Computed values

Within ωB97X-D3(BJ), gaseous CrCp(OH)⁺ (quartet, cation of: (cyclopentadienyl)(hydroxo)chromium) is found to have a center-to-ligand d_min(Cr–C) of 2.173 angstrom, a longest centre–ligand distance r_max(Cr–C) of 2.219 angstrom, a chromium–oxygen distance of 1.719 angstrom and a Cp(centroid)–Cr–O of 162 degrees.
gaseous Cr(CO)4(CNMe) (name: tetracarbonyl(methyl isocyanide)chromium) was studied in ωB97X-D3(BJ), where its center-to-ligand d_min(Cr–C) equals 1.835 angstrom, its longest centre–ligand distance r_max(Cr–C) equals 1.993 angstrom, its min ∠C-Cr-C equals 89 degrees and its ∠(C–Cr–C)_max equals 178 degrees.